When the reaction N-SiH2(NEt2)* + N2H4 → N-SiH2(NHNH2)* + HNEt2 (co-reactant's ligand exchange; following N-H* + SiH2(NEt2)2 → N-SiH2(NEt2)* + HNEt2; the grafted Si is bonded to one NH of the surface) on β-Si3N4(0001) (NH2: 6.0/nm², NH: 6.0/nm²) (1.50 nm² cell) is calculated with r2SCAN+rVV10 (remark: this method missed its lab check on barriers), the intrinsic activation energy (adsorbed state to transition state) is 1.48 eV, the saddle-point energy relative to the reactant asymptote is 1.01 eV, the reverse barrier from the adsorbed products is 1.36 eV and the overall energy barrier including desorption (largest rise from any state to a subsequent one) is 1.48 eV.
We ran r2SCAN+rVV10 on the reaction InMe2* → InMe* + Me* (further dissociation; following InMe3 → InMe2* + Me*; the grafted In is bonded to two Ge of the surface) on unpassivated Ge(100) p(2×2) surface with buckled dimers (1.28 nm² cell) (remark: not checked against measurements) and found that its activation energy E_a is 0.37 eV and its E_a,rev is 1.12 eV.
When the reaction SiH3CH3(g) → SiH2CH3* + H* (dissociative adsorption) at two top atoms that face each other across a trough (bare Si and bare Si) on Si(110) with H termination away from the reaction site (1.25 nm² cell) is calculated with RPBE//r2SCAN+rVV10 (remark: r2SCAN+rVV10 missed its lab check on barriers), the ΔE‡ (from the adsorbed state) is 0.05 eV, the ΔE_TS with reactants at infinite separation as reference is 0.27 eV, the E_a,rev is 2.06 eV and the energetic span δE, max(E_j − E_i) with state j after state i is 0.27 eV.
We ran r2SCAN+rVV10 on the reaction Ga-O-H* + GaMe3 → Ga-O-GaMe2* + CH4 (next cycle's ligand exchange; following O-H* + GaMe3 → O-GaMe2* + CH4 and then O-GaMe2* + H2O → O-GaMe(OH)* + CH4 and then O-GaMe(OH)* + H2O → O-Ga(OH)2* + CH4; the grafted Ga is bonded to one O and one OH of the surface) on α-cristobalite SiO2(101) with 4.9 single silanols per nm² (1.63 nm² cell) (remark: this method missed its lab check on barriers; a higher saddle may lie on the way; a lower path may exist; the starting surface has a lower form) and found that its intrinsic activation energy (adsorbed state to transition state) is 1.03 eV, its saddle-point energy relative to the reactant asymptote is 0.05 eV and its reverse barrier from the adsorbed products is 1.48 eV.